r2SCAN run on MgCrB14 (magnesium chromium boride) [Imma] finished: resistivity × MFP, worst axis = 51.1 ×10⁻¹⁶ Ω m²
r2SCAN run on Sr2Mg2Ag intermetallic [C2/c] finished: formation energy = -0.12 eV atom⁻¹
r2SCAN run on K3BaAc2O6 (potassium barium actinium oxide) [C2/m] finished: calculated band gap with SOC = 0.00 eV
r2SCAN run on Ti8IrPd3 intermetallic [P4/mmm] finished: bulk elastic modulus = 161 GPa
r2SCAN run on La6CuGa5 [Cmmm] finished: average volume per atom = 26.6 Å3/atom
r2SCAN run on Ag2RuO4 (silver ruthenium oxide) [C2/m] finished: stiffness coefficient c44 = 22.2 GPa, stiffness coefficient c55 = 59.1 GPa, stiffness coefficient c66 = 32.9 GPa, stiffness coefficient c15 = 25.9 GPa, stiffness coefficient c25 = 17.7 GPa, stiffness coefficient c35 = 65.4 GPa
r2SCAN run on Zr3Pt3In2Al intermetallic [Amm2] finished: shear modulus G = 70.2 GPa, Young's modulus E = 182 GPa, Poisson ratio = 0.30, ρ_calc = 10.8 g/cc, bulk modulus of elasticity = 150 GPa, universal anisotropic index = 0.40
r2SCAN run on Ca5Rh2Ag2 intermetallic [Cmce] finished: electron occupation of the 4d subshell per rhodium atom = 9.0, DOS-weighted average of E − EF over occupied Rh 4d states = -1.70 eV, electron occupation of the 4d subshell per silver atom = 9.9, DOS-weighted average of E − EF over occupied Ag 4d states = -5.05 eV
r2SCAN run on Ti5CO2N2 [R-3m] finished: density of states at the Fermi energy = 0.51 per eV per atom
r2SCAN run on Ba3Al3Si2 (barium aluminum silicide) [Cmcm] finished: density of states at the Fermi energy = 0.32 per eV per atom
r2SCAN+U run on Rb2Cu(CO3)2 [C2/m] finished: formation energy = -1.67 eV atom⁻¹
r2SCAN+rVV10 run on C4H14Cl2N2O6Zn [C2/c] finished: nitrogen electric field gradient (Vzz) = 2.79 ×10²¹ V/m², EFG asymmetry parameter η at the N site = 0.44, N quadrupolar coupling constant CQ (absolute value) = 1.38 MHz, highest NQR transition frequency for N = 1.19 MHz, zinc electric field gradient (Vzz) = 3.17 ×10²¹ V/m², EFG asymmetry parameter η at the Zn site = 0.68
r2SCAN+U shifted to the HSE06 gap run on Rb2LiNiF6 [I4/mmm] finished: refractive index n (λ → ∞) = 1.57, optical dielectric constant = 2.46, RI at 589 nm = 1.60, optical anisotropy Δn in the long-wavelength limit = 0.097, 589 nm birefringence = 0.112, Abbe value = 23
r2SCAN run on La4RhSb (lanthanum rhodium antimonide) [C2/c] finished: ħω_p = 1.72 eV, root-mean-square Fermi velocity = 2.17 ×10⁵ m/s, ρ0λ product = 39.3 ×10⁻¹⁶ Ω m², minimum plasma frequency = 1.51 eV, maximum Drude plasma frequency = 1.88 eV, product of resistivity and electron mean free path along the most favourable axis = 31.6 ×10⁻¹⁶ Ω m²
r2SCAN run on Pd5SiSb [P4/mmm] finished: ħω_p = 4.42 eV, root-mean-square Fermi velocity = 5.64 ×10⁵ m/s, ρ0λ product = 15.1 ×10⁻¹⁶ Ω m², minimum plasma frequency = 4.30 eV, maximum Drude plasma frequency = 4.48 eV, product of resistivity and electron mean free path along the most favourable axis = 14.4 ×10⁻¹⁶ Ω m²
r2SCAN+rVV10 run on BaBSe3 [C2/m] finished: shear modulus G = 9.9 GPa, Young's modulus E = 26.1 GPa, Poisson ratio = 0.32, ρ_calc = 4.46 g/cc, bulk modulus of elasticity = 19.0 GPa, universal anisotropic index = 3.5
r2SCAN run on Hf3NiPd2Ga3 intermetallic [P-6] finished: Ga quadrupolar coupling constant CQ (absolute value) = 14.3 MHz, highest NQR transition frequency for Ga = 8.22 MHz
r2SCAN run on Ba3Ag2Zn intermetallic [P4/mmm] finished: interband imaginary permittivity ε″ at 0.5 eV = 44, interband imaginary permittivity ε″ at 0.75 eV = 13, interband imaginary permittivity ε″ at 1 eV = 9.0, interband imaginary permittivity ε″ at 1.25 eV = 11, interband imaginary permittivity ε″ at 1.5 eV = 9.3, interband imaginary permittivity ε″ at 2 eV = 5.7
r2SCAN run on ScPd6Pb intermetallic [P4/mmm] finished: spectral reflectance R(λ) at 450 nm = 62 %, spectral reflectance R(λ) at 550 nm = 60 %, spectral reflectance R(λ) at 633 nm = 58 %, spectral reflectance R(λ) at 650 nm = 58 %
r2SCAN run on LaIrGaN (lanthanum iridium gallium nitride) [P4/nmm] finished: density of states at the Fermi energy = 0.34 per eV per atom
r2SCAN run on V2RuPt8 [C2/m] finished: DOS at EF with SOC = 0.89 per eV per atom, cohesive energy with SOC = 5.47 eV atom⁻¹
r2SCAN+rVV10 run on C5H8NO4Tl [P2_1] finished: electron band mass = 1.50 m0
r2SCAN run on Co6ZnGa5 [Cmmm] finished: shear modulus G = 96.7 GPa, Young's modulus E = 243 GPa, Poisson ratio = 0.26, ρ_calc = 9.11 g/cc, bulk modulus of elasticity = 165 GPa, universal anisotropic index = 0.59
r2SCAN shifted to the HSE06 gap run on Li2HgInF8 (lithium mercury indium fluoride) [I-4m2] finished: refractive index n (λ → ∞) = 1.90, optical dielectric constant = 3.61, RI at 589 nm = 2.30, optical anisotropy Δn in the long-wavelength limit = 0.553, 589 nm birefringence = 1.253, direct-transition absorption onset at α = 1 × 10⁴ cm⁻¹ = 1.98 eV
r2SCAN run on In2AsSe [P4/mmm] finished: electron occupation of the 5s subshell per indium atom = 1.2, DOS-weighted average of E − EF over occupied In 5s states = -5.11 eV, electron occupation of the 5p subshell per indium atom = 1.5, electron occupation of the 4s subshell per arsenic atom = 1.6, DOS-weighted average of E − EF over occupied As 4s states = -10.66 eV, electron occupation of the 4p subshell per arsenic atom = 3.7
r2SCAN+rVV10 run on Cs2KIrCl6 [Fm-3m] finished: energy above the convex hull = 0.0 meV atom⁻¹, cohesive energy (E_coh) = 3.55 eV atom⁻¹, ρ_calc = 4.03 g/cc, spin-orbit-corrected formation energy per atom = -1.765 eV atom⁻¹
r2SCAN run on Mn3Co intermetallic [Cmcm] finished: ρ_calc = 7.21 g/cc
r2SCAN run on SrCa2Au4 intermetallic [Immm] finished: ħω_p (intraband, unscreened) = 4.11 eV, smallest eigenvalue of the unscreened plasma frequency tensor = 3.73 eV, energy of the lowest-lying plasmon = 7.66 eV, plasmonic figure of merit −ε′/ε″ at 633 nm = 0.35, percentage of solar radiation absorbed by an opaque slab = 44 %, visible light transmittance of a 10 nm film = 36 %
r2SCAN shifted to the HSE06 gap run on NaSeF5 [Pnma] finished: refractive index n (λ → ∞) = 1.50, optical dielectric constant = 2.26, RI at 589 nm = 1.52, optical anisotropy Δn in the long-wavelength limit = 0.111, 589 nm birefringence = 0.118, Abbe value = 51
r2SCAN+rVV10 run on Tl3PbCl5 [P41] finished: shear modulus G = 7.9 GPa, Young's modulus E = 21.6 GPa, Poisson ratio = 0.36, ρ_calc = 6.45 g/cc, bulk modulus of elasticity = 26.0 GPa, universal anisotropic index = 1.0
r2SCAN+rVV10 run on CdIn2SnAs4 [I-42m] finished: B/G = 2.19, longitudinal acoustic velocity = 4.10 km s⁻¹, transverse acoustic velocity = 2.19 km s⁻¹, average acoustic velocity = 2.44 km s⁻¹, Debye temperature = 239 K, κph,min = 0.51 W/mK
r2SCAN+rVV10 run on SnSb4Se7 [P2_1/m], 119Sn Mössbauer spectrum finished: Sn Mössbauer isomer shift with respect to CaSnO3 or SnO2 = 3.50 mm/s, tin quadrupole splitting Δ = 0.71 mm/s, tin electric field gradient (Vzz) = -8.60 ×10²¹ V/m², EFG asymmetry parameter η at the Sn site = 0.10